Pb5HfTi4O15 (space group Cm), neutral Ti vacancy (site 2 of 4), 25-atom cell, from the pure elements by PET-OMat-S (machine-learned potential) => energy of formation 11.3 eV
chalcopyrite CuAlS2 (space group I-42d), (110) surface, 5.7 Å film by PET-MAD-S 1.6+D3(BJ) (machine-learned potential) => surface energy 0.8 J m-2